We ran DFT (PBEsol) on CdHg5Te6 in P3m1 (+1.6% uniaxial strain along [0001]) and found that its ΔE vs. the undeformed cell is 1.451 meV per atom and its uniaxial normal stress (compression negative) is 0.858 GPa.

We ran r2SCAN meta-GGA on ordered ZnSe₀.₅Te₀.₅ in P4̄m2 (under uniaxial strain of +1% in the [001] direction) and found that its average strain perpendicular to the loading direction is -0.378 %.